Simulation summary

HISS predicts that O vacancy with added N near the amorphous Al2O3/amorphous InGaZnO4 interface (in the amorphous InGaZnO4, 0.7 Å away from interface 2) (remark: one site in one model; shallow levels aren't counted; includes a wider rearrangement of the stack) has a stable charge with the Fermi level at the VBM of amorphous InGaZnO4 of 3 e and a stable charge with the Fermi level at the CBM of amorphous InGaZnO4 of -1 e.
TASK predicts that oxygen vacancy near the a-SiO2/a-InGaZnO4 interface (in the amorphous InGaZnO4, 3.3 Å away from interface 1) (remark: one site in one model; shallow levels aren't counted; includes a wider rearrangement of the stack; a lower structure may be missing) has a stable charge with the Fermi level at the VBM of amorphous InGaZnO4 of 2 e and a stable charge with the Fermi level at the CBM of amorphous InGaZnO4 of 0.00 e.